When substitutional Hf on one Si site 0.4 Å below the Si-terminated TaSi2(10-12) surface is calculated with RPBE on rescaled rev-vdW-DF2 geometries (remark: the same calculation in rev-vdW-DF2 missed its lab check on pure metals), the energy to replace one silicon atom with hafnium using the elemental solids as reservoirs is 0.83 eV and the segregation energy E_seg with respect to the same type of site at a depth of 4.2 Å (negative if this site is favoured) is -0.76 eV.